With DD-PBE0 on HSE06 geometries, we obtain for the H-Si pair (H_i–Si_Hf) in ferroelectric orthorhombic HfO2 (charge 0, spin 1/2, about C1 symmetry, nucleus: Hf with 7 O at 2.09 to 2.28 Å, 3.29 Å from the atom with the most spin) (remark: this charge is never the stable one; the electron may be partly the host's own) an integrated spin magnetization in the atom's Voronoi volume of 0.004 electrons.
Calculations on the Ti-O pair (Ti_Si–O_C) in 4H-SiC (4H polytype, charge +1, spin 1/2, on the hexagonal site of C and the quasi-cubic site of Si, about Cs symmetry, nucleus: Si with 4 C at 1.83 to 1.91 Å, 3.11 Å from the atom with the most spin, mean of 2 alike) with PBEsol on HSE06 geometries yield an integrated spin magnetization in the atom's Voronoi volume of 0.009 electrons.
With DD-PBE0 on HSE06 geometries, we obtain for the S-S pair (S_Si–S_Si) in diamond cubic Si (#227) (charge +1, spin 1/2, about D3d symmetry, nucleus: Si with 4 Si at 2.35 to 2.37 Å, 5.91 Å from the atom with the most spin, mean of 12 alike) (remark: probably depends on the cell's size; sensitive to the k-mesh) an integrated spin magnetization in the atom's Voronoi volume of 0.006 electrons.